Simulation summary

Cu2Zn3(AsO4)3 in P-1 was studied in r²SCAN+U, where its heat of formation equals -1.40 eV per atom.

Within HSE06, with r²SCAN's spin-orbit correction, In3As2P in Cmc21 (wavelength: 850, thickness: 1500, diameter: 30, bias: 3, gap: HSE06, bands: hse06, hole mobility: 200) (remark: with an input set by hand) is found to have a theoretical energy gap of the photodiode's absorbing layer of 0.73 eV.

ScOI (scandium oxyiodide) in C2/m was studied in r²SCAN+rVV10, where its heat of formation equals -2.84 eV per atom.

Within DFT-r2SCAN, a BaLa4Si3O13(0001) slab in P-6 (remark: may be polar) is found to have a surface energy per unit area of 1.62 J m⁻².

Within DFT-r2SCAN, the (0001) surface of Sc3CN in P3m1 is found to have a surface energy per unit area of 1.30 J m⁻².

The (001) surface of RbSnBi in Pnma was studied in DFT-r2SCAN, where its surface energy per unit area equals 0.15 J m⁻².

Within r²SCAN+rVV10, Pt2SiS6 in P-31m is found to have a bulk modulus B of 48 GPa.

Ge2Si4As in P-3m1 (temperature: 300) was studied in r²SCAN+D4, where its largest eigenvalue of κ_lat (r2SCAN, phonon BTE, T = 300 K) equals 47.43 W m⁻¹ K⁻¹, its directionally averaged lattice thermal conductivity κl at room temperature for a monoisotopic composition (Peierls–Boltzmann equation, r2SCAN) equals 36.92 W m⁻¹ K⁻¹, its Γ_4ph/Γ_total of heat-carrying phonons at room temperature (r2SCAN, BTE) equals 6.0 %, its r2SCAN BTE mean free path Λ50 at 50% thermal conductivity accumulation at room temperature equals 114.1 nm, its κL along a at room temperature (BTE, r2SCAN) equals 47.43 W m⁻¹ K⁻¹ and its lattice contribution to the thermal conductivity along b at room temperature (Boltzmann transport, r2SCAN meta-GGA) equals 47.43 W m⁻¹ K⁻¹.

Within Boltzmann equation in r²SCAN, Gd5Y3O12 in I2_12_12_1 (remark: without scattering by spins) is found to have a max/min LTC anisotropy at room temperature (DFT-r2SCAN + BTE) of 1.04, a lattice thermal conductivity along the least conductive direction at room temperature (r2SCAN) of 9.50 W m⁻¹ K⁻¹ and a r2SCAN BTE lattice thermal conductivity at room temperature, averaged over x, y and z of 9.76 W m⁻¹ K⁻¹.

Nb2MoSe in P4/nmm was studied in DFT-r2SCAN, where its average volume per atom equals 18.5 Å³ per atom.

La2O2Te (lanthanum oxytelluride) in P-3m1 was studied in DFT-r2SCAN, where its magnetization M equals 0.00 μ_B/atom.

Y3Al3O8(CO3) in P6_3/mcm (no spin) was studied in DFT-r2SCAN, where its average volume per atom equals 10.7 Å³ per atom.

Within HSE06, intrinsic part, bands filled at 300 K, ReB2-type WB2 in P63/mmc is found to have a σSH (HSE06) of -600 ħ/e S/cm and a SHC for spin along the spin-current direction (HSE06) of 158 ħ/e S/cm.

Within DFT-r2SCAN, a TaCu3Po4(012) slab in Fmm2 (remark: may be polar) is found to have a surface energy per unit area of 0.33 J m⁻².

Within Boltzmann equation in r²SCAN+U, delafossite CuCoO2 in R-3m (temperature: 300) is found to have a mean phonon thermal conductivity κph at room temperature calculated using r2SCAN with a Hubbard U correction of 115.1 W m⁻¹ K⁻¹, a smallest principal value of the lattice thermal conductivity tensor at room temperature from the Boltzmann transport equation with r²SCAN+U of 106.55 W m⁻¹ K⁻¹, a lattice thermal conductivity anisotropy κ_max/κ_min at room temperature (r2SCAN+U, BTE) of 1.12, an average phonon linewidth-to-frequency ratio at room temperature from the Boltzmann transport equation with r2SCAN+U of 1.45 % and a κC/(κP + κC) at room temperature (r2SCAN+U phonon BTE) of 0.07 %.

Within a learned potential, harmonic, on a structure that the potential relaxed and DFT didn't, SbSe2 in P-3m1 is found to have a wavenumber of the lowest-lying q = 0 optical phonon computed with an ML potential (negative for an unstable mode) of 118 1/cm, a highest Γ-point phonon frequency without LO-TO splitting (machine-learning potential) of 242 1/cm, a phonon ω_min over cell-doubling q (ML potential, < 0 if imaginary) of 26 1/cm, a most negative phonon frequency (MLIP, 0 if no imaginary modes) of 0 1/cm, a maximum phonon frequency (machine-learning potential) of 246 1/cm and an average vibrational frequency calculated with a machine-learned force field of 116 1/cm.